{"formula": "gas-phase reaction SBr2 → SBr + Br", "xc": "PBE0-D3(BJ)", "reactant S-Br distance to the leaving group [Å]": 2.171, "total bond order to the leaving ligand (Wiberg-Mayer analysis)": 0.99, "reciprocal of the compliance constant of the bond that breaks [N/m]": 239, "sum of Bader atomic charges over the leaving ligand in the reactant [e]": -0.08, "electronic dissociation energy to unrelaxed fragments [kJ mol⁻¹]": 228}
{"formula": "amorphous Si₃N₄ surface with 4.3 NH₂ nm⁻² and 4.3 NH nm⁻²", "case": "reaction N-H* + ZrCp(NMe2)3 → N-Zr(C5H5)(NMe2)2* + HNMe2 (ZrCp(NMe2)3 = (cyclopentadienyl)tris(dimethylamido)zirconium), 1.16 nm² cell", "xc": "HSE06-D3(BJ)//r2SCAN+rVV10", "remark": "not checked against measurements; its edge-sharing tetrahedra may be unusually reactive; one patch of a glass that a learned potential made; the slab has a lower form", "reaction energy to the adsorbed products, relative to the separated reactants [eV]": -1.22, "overall energy change of reaction from isolated reactants to isolated products [eV]": -1.05, "desorption energy E_des of the gas-phase product [eV]": 0.17}
{"formula": "free-standing (100) slab of polar orthorhombic (Pca21) ZrO₂ with 6 cation layers", "case": "polar axis c, with 1 H2O taken up on each face per 26 Å² cell", "xc": "r2SCAN+rVV10", "remark": "not checked against measurements", "fraction of the bulk polar displacement present at the slab centre, along the bulk polar direction [%]": 94, "in-plane polar displacement of cations relative to anions at the film centre (magnitude) [Å]": 0.270, "magnitude of the relative cation–anion displacement along the surface normal in the middle of the slab [Å]": 0.000}
{"formula": "gas-phase reaction As(OiPr)3 + H2O → As(OH)(OiPr)2 + iPrOH", "xc": "r2SCAN-D4//PBE0-D3(BJ)", "remark": "not checked against measurements; the barrier from the reactants' complex may be much higher", "enthalpy of activation at 298 K (one step, relative to separated reactants) [kJ mol⁻¹]": 80.0}